DFT results

r2SCAN gives cubic aluminum arsenide AlAs (F4̄3m) (in tension along [111], other stresses relaxed) a transverse strain (along [1-10], at 1% tensile strain) of -0.2 %, a transverse strain (along [1-10], at 2.5% tensile strain) of -0.5 %, a transverse strain (along [1-10], at 5% tensile strain) of -0.9 %, a transverse strain (along [1-10], at 7.5% tensile strain) of -1.2 %, a transverse strain (along [1-10], at 10% tensile strain) of -1.4 % and a transverse strain (along [1-10], at 12.5% tensile strain) of -1.6 %.
r2SCAN ΔSCF on HSE06 geometries predicts that an O atom (bonded to 2 Si at 1.61 Å with an angle of 141°; 3.0 Å into the amorphous SiO2 from the Si/SiO2 interface at the channel's upper face) in a stack of Al-doped HfO2/SiO2 on Si(001) (remark: atoms' shifts narrowly missed their lab check; one small model of the interface) has a core-level O 1s binding-energy shift (relative to the mean line inside the amorphous SiO2 on the channel's upper face) of -0.11 eV.
PBEsol on rescaled r2SCAN geometries (VASP) gives Au interstitial at the (111) intrinsic stacking fault in cubic Ge (Fd3̄m) (charge +1) (remark: not checked against measurements; the reference site may not be converged) a segregation energy (on the lowest site in the fault, negative if bound) of -0.248 eV.
RPBE on r2SCAN geometries predicts that Mo on the Si site in tetragonal tungsten silicide WSi₂ (I4/mmm) (rich limits set by the pure elements or spontaneous vacancies, ignoring other compounds) (remark: not checked against measurements; may not be converged with the cell's size) has a solution energy (W-rich, Mo from bulk Mo) of 2.96 eV and a solution energy (Si-rich, Mo from bulk Mo) of 3.41 eV.
binary-encounter-Bethe (BEB) theory on Hartree-Fock orbitals with an ωB97M-V threshold predicts that gaseous CS (name: carbon monosulfide) (remark: not checked against measurements) has a total electron-impact ionization cross section at 12 eV of 0.112 Å², a total electron-impact ionization cross section at 15 eV of 0.991 Å², a total electron-impact ionization cross section at 20 eV of 2.31 Å², a total electron-impact ionization cross section at 30 eV of 3.97 Å², a total electron-impact ionization cross section at 50 eV of 5.17 Å² and a total electron-impact ionization cross section at 70 eV of 5.31 Å².
r2SCAN gives a Zr vacancy in orthorhombic Zr-Al compound ZrAl (Cmcm) a relaxation volume (192-site supercell) of -5.1 Å³ and a distance from the vacant site to the nearest Al atom of 2.71 Å.
one-shot HSE06 on r2SCAN+rVV10 orbitals and geometries gives a substrate-free HfO₂ film 6 cation layers thick, cut parallel to the (100) plane of the monoclinic P21/c crystal (with 1 × (O added as a peroxide) on each face per 27 Å² cell) (remark: not checked against measurements) a surface energy (mean of both faces, relative to the crystal and free O2 at 0 K) of 2.21 J/m², an energy relative to the bulk monoclinic (P21/c) phase and free O2 at 0 K of 625.1 meV per cation, an energy change from the bare film (per O added as a peroxide, taking up O2, negative if favorable) of 0.651 eV and a change in ionisation energy from the bare film (from the bulk band edge, mean of both faces) of 0.66 eV.
r2SCAN with semicore states gives an O atom (bonded to 2 In and 1 Zn at 1.88 to 2.12 Å) in non-crystalline In–Ga–Zn oxide with [In]:[Ga]:[Zn] = 2:1:1 (defect-free, quenched sample 4) (remark: such values missed their lab check; a learned potential made the glass) a quadrupole coupling C_Q of ¹⁷O of 4.03 MHz.
PBEsol gives the Σ35 (513)[11-2] symmetric tilt grain boundary in rock-salt HfN (remark: not checked against measurements) a work of separation of 3.09 J/m².
LAK on r2SCAN geometries gives an In atom (bonded to 5 O; 3.12 Å from the defect) at an O vacancy (charge +2; the missing O was bonded to 1 In, 1 Ga and 1 Zn; nearest metals In at 2.5 Å, Zn at 2.7 Å, Ga at 2.8 Å, Zn at 3.0 Å and In at 3.1 Å) in low-density amorphous InGaZnO₄ (5.24 g/cm³) (remark: such values missed their lab check, which had only other elements; a learned potential made the glass) a quadrupole coupling C_Q of ¹¹⁵In of 173 MHz.
PBEsol gives the coincidence interface of RuAl(110) with Ta-terminated WC-type TaN(0001) (matched at 6:10 surface cells, rotated by 24.7°, TaN strained by 1.6% and -0.5%) (remark: the same calculation in r2SCAN missed its lab check; an idealized interface) a work of adhesion of 5.19 J/m².
HSE06 gives P on N's site next to interstitial F in wurtzite GaN (P63mc) (charge 0, spin 1/2, about Cs symmetry, nucleus: Ga with 4 N at 1.96 to 1.98 Å, 3.18 Å from the atom with the most spin) (remark: this charge is never the stable one) a quadrupole coupling eQVzz/h of ⁶⁹Ga of -5.95 MHz, a field-gradient asymmetry η of 0.53, a net spin on the atom (in its Voronoi cell) of -0.001 electrons and a net p spin on the atom (in its PAW sphere) of -0.001 electrons.
r2SCAN+rVV10 predicts that a 6-atom Ag cluster on the bare MgO(100) surface (lowest form found, unreacted with the surface) (remark: this method missed its lab check) has a binding energy per atom against isolated adatoms (positive if bound) of 1.21 eV, an energy to detach one atom as an isolated adatom of 1.99 eV, an energy per atom relative to the bulk metal of 1.21 eV, a binding energy per atom against free atoms (positive if bound) of 1.96 eV, an energy to split into adsorbed clusters of 4 and 2 atoms of 2.00 eV and an energy to split into adsorbed clusters of 3 and 3 atoms of 2.66 eV.
HSE06 + Boltzmann transport with a constant mean free path gives monoclinic palladium arsenide Pd₅As (C2/m) (r2SCAN structure, axes a < b < c) (remark: not checked against measurements) a transverse orbital magnetoresistance Δρ/ρ (averaged over three axes, with field times mean free path at 100 T nm) of 1.9 %, a transverse orbital magnetoresistance Δρ/ρ (averaged over three axes, with field times mean free path at 1000 T nm) of 48 %, a longitudinal orbital magnetoresistance Δρ/ρ (averaged over three axes, with field times mean free path at 100 T nm) of 1.1 % and a longitudinal orbital magnetoresistance Δρ/ρ (averaged over three axes, with field times mean free path at 1000 T nm) of 28 %.
r2SCAN predicts that a Zn atom (bonded to 4 O; 3.75 Å from the defect) at an O vacancy (charge +2; the missing O was bonded to 4 Zn; nearest metals Zn at 2.2 Å, Zn at 2.3 Å, Zn at 2.5 Å, Zn at 2.6 Å and Zn at 2.7 Å) in non-crystalline In–Ga–Zn oxide with [In]:[Ga]:[Zn] = 1:3:6 (remark: not checked against measurements; a learned potential made the glass; without the cell's charged background, about 0.2 eV higher per unit of positive charge; with the core hole its sign may differ) has an initial-state Zn 1s binding-energy shift (relative to its element's mean in the defect-free film) of 0.38 eV and an initial-state Zn 1s binding-energy shift (relative to the same atom without the defect) of 0.37 eV.
PBE0-D3(BJ)/SMD//B3LYP-D4 with no outer waters gives the aqueous conversion of [Fe(C4H5NO4)(H2O)3]⁺ (octahedral, sextet, ligand bound by 1 amine N and 2 carboxyl O) to [Fe(C4H6NO4)(OH)(H2O)2]⁺ (octahedral, sextet, ligand bound by 1 amine N and 2 carboxyl O, protonated at carboxyl O) (balanced by liquid water; ligand, in any protonation state: iminodiacetate) (remark: not checked against measurements) a standard Gibbs energy change at 25 °C of 22.0 kJ/mol.